First-principles data

1. Si [Fd-3m], interstitial N at the perfect screw dislocation, Burgers vector 1/2⟨110⟩, line along ⟨110⟩, core structure: glide set, reconstructed with a double period, one defect per 15.4 Å of line: dielectric-dependent r2SCAN hybrid on r2SCAN geometries (remark: the same calculation in r2SCAN missed its lab check) dislocation binding energy of the defect with charge 0, positive if attractive 1.98 eV
2. gaseous ZrCl4(py), name: tetrachloro(pyridine)zirconium: ωB97M-V without VV10//ωB97X-D3(BJ) permanent electric dipole moment 7.88 D
3. aqueous [Sc(C$_5$H$_7$O$_2$)(H$_2$O)$_5$]²⁺ ion, capped trigonal prismatic, singlet, ligand bound by 2 carbonyl O; ligand, in any protonation state: acetylacetonate: B3LYP-D4/C-PCM with 12 explicit outer waters mean bond length from Sc to the ligand's carbonyl O 2.134 Å, mean Sc–O(aqua) distance 2.218 Å, number of H-bonds donated to outer-shell waters 9, number of H-bonds accepted by the solute from the outer waters 3
4. aqueous cleavage of the Si-O bond of Si(OH)3-OAl(OH)3⁻ (a cluster model of a silicate of Al) by HF with H3O⁺, explicit solvation by 3 extra waters, 1 molar etchant in preassociated form, associative channel: LC-ωPBE-D3(BJ)/SMD//B3LYP-D4 (remark: this method missed its lab check; includes the metal's uptake of water; the metal may hold too few waters; forms with a further bridge, which can be much lower, were left out) ΔG(separated reactants → adduct Int4) at 25 °C -13.5 kJ/mol, G(TS5, Si–O cleavage) − G(separated reactants) at 25 °C -5.5 kJ/mol, ΔG$_{PC}$ relative to isolated reactants (T = 25 °C) -22.1 kJ/mol
5. first intermediate on the reaction profile for Ga-P bond breaking in water with HCl as the etchant (GaP represented by the GaCl$_2$(H$_2$O)-PH$_2$ cluster), 3 further explicit waters, etchant at 1 mol/L, its parts already together, a path on which the metal first binds the new group; at this point: with the bond whole and no new group other than water on the metal: B3LYP-D4/C-PCM Ga–P distance to the leaving group 2.388 Å
6. interstitial C at the asymmetric 61.9° grain boundary (1 -5 5)/(-7 -1 1) (Σ17) in bcc Mo, site ranked 20 of 64 from the most stable by a learned potential, 0.71 solute atoms per nm²: PBEsol (remark: not checked against measurements) solute energy relative to that at its most favourable site in bulk Mo (negative values indicate a segregation tendency) -1.43 eV
7. electron-induced heterolytic cleavage RuO$_2$F → RuO$_2$⁺ + F⁻ in the gas phase: r2SCAN-D4//ωB97X-D3(BJ) (remark: not checked against measurements) thermochemical reaction threshold ΔE(0 K) 10.96 eV
8. O dangling bond (backed by one Si) near the interface of amorphous SiO$_2$ on monolayer MoS$_2$, a-SiO$_2$ side of interface 1, d = 0.5 Å: r2SCAN+rVV10 (remark: one site in one model; includes a wider rearrangement of the stack; not converged with the cell's size; the same calculation in HSE06 missed its lab check) effective correlation energy U_eff at charge state 0 -0.21 eV